Computed values

La3PTe2 (C2/c) was studied in r2SCAN+rVV10, where its plasma frequency ωp equals 3.38 eV, its RMS Fermi velocity equals 5.48 ×10⁵ m/s, its λ × ρ0 equals 24.6 ×10⁻¹⁶ Ω m², its smallest principal plasma frequency equals 2.94 eV, its Drude plasma energy (maximum over directions) equals 3.69 eV and its best-axis ρλ equals 21.2 ×10⁻¹⁶ Ω m². Within r2SCAN, Ba2Pt3CuZn4 (P-4m2) is found to have a plasma frequency ωp of 3.91 eV, an RMS Fermi velocity of 5.81 ×10⁵ m/s, a λ × ρ0 of 20.0 ×10⁻¹⁶ Ω m², a smallest principal plasma frequency of 2.91 eV, a Drude plasma energy (maximum over directions) of 4.33 eV and a best-axis ρλ of 16.7 ×10⁻¹⁶ Ω m². Within r2SCAN, FeP3 (Im-3) is found to have a plasma frequency ωp of 1.69 eV, an RMS Fermi velocity of 3.17 ×10⁵ m/s, a λ × ρ0 of 60.6 ×10⁻¹⁶ Ω m² and a spin polarization P of the electric current of -3 %. Ti3Te4 (C2/m) was studied in r2SCAN+rVV10, where its plasma frequency ωp equals 1.40 eV, its RMS Fermi velocity equals 1.92 ×10⁵ m/s, its λ × ρ0 equals 54.2 ×10⁻¹⁶ Ω m², its smallest principal plasma frequency equals 0.82 eV, its Drude plasma energy (maximum over directions) equals 1.74 eV and its best-axis ρλ equals 37.7 ×10⁻¹⁶ Ω m². La2Pt (C2/m) was studied in r2SCAN, where its plasma frequency ωp equals 2.84 eV, its RMS Fermi velocity equals 3.32 ×10⁵ m/s, its λ × ρ0 equals 21.8 ×10⁻¹⁶ Ω m², its smallest principal plasma frequency equals 2.31 eV, its Drude plasma energy (maximum over directions) equals 3.28 eV and its best-axis ρλ equals 17.4 ×10⁻¹⁶ Ω m². ScHf2Rh3 (P4/mmm) was studied in r2SCAN, where its plasma frequency ωp equals 5.86 eV, its RMS Fermi velocity equals 5.36 ×10⁵ m/s, its λ × ρ0 equals 8.17 ×10⁻¹⁶ Ω m², its smallest principal plasma frequency equals 5.58 eV, its Drude plasma energy (maximum over directions) equals 6.36 eV and its best-axis ρλ equals 7.79 ×10⁻¹⁶ Ω m². ZrTi2NiPd3As4 (Pm) was studied in r2SCAN, where its plasma frequency ωp equals 0.87 eV, its RMS Fermi velocity equals 1.62 ×10⁵ m/s, its λ × ρ0 equals 114 ×10⁻¹⁶ Ω m², its smallest principal plasma frequency equals 0.59 eV, its Drude plasma energy (maximum over directions) equals 1.09 eV and its best-axis ρλ equals 69.3 ×10⁻¹⁶ Ω m². Within r2SCAN+rVV10, BaAg2CrSe4 (I222) is found to have a plasma frequency ωp of 0.67 eV, an RMS Fermi velocity of 1.68 ×10⁵ m/s, a λ × ρ0 of 251 ×10⁻¹⁶ Ω m², a smallest principal plasma frequency of 0.63 eV, a Drude plasma energy (maximum over directions) of 0.70 eV and a best-axis ρλ of 221 ×10⁻¹⁶ Ω m².